First-principles data

crystal; case; functional; remark; activation energy relative to the separately adsorbed reactants [eV]
the reaction Ru(Me-amd)2(CO)2* + O* → Ru(Me-amd)(CO)2* + CH3NC(CH3)(O)NCH3* on Ru(0001); Me-amd: N,N'-dimethylacetamidinate; rev-vdW-DF2; "this method missed its lab check; only an estimate, as no saddle converged"; 1.20
the reaction Me-amd* + H2O2* → HMe-amd* + OOH* on Rh(111); HMe-amd: N,N'-dimethylacetamidine, Me-amd: N,N'-dimethylacetamidinate; r2SCAN+rVV10//rev-vdW-DF2; "the same calculation in rev-vdW-DF2 missed its lab check; the slab's lower magnetic state isn't used; further bonds break past the saddle; the top lies below the separated reactants or products"; -0.03
reaction BH3* + F* → BH2* + HF* on the Mo(111) surface; -; r2SCAN+rVV10//rev-vdW-DF2; the same calculation in rev-vdW-DF2 missed its lab check; 1.40
reaction CCH2CHC* + O* → CCHCHC* + OH* on the Ir(111) surface; -; RPBE//rev-vdW-DF2; -; 1.58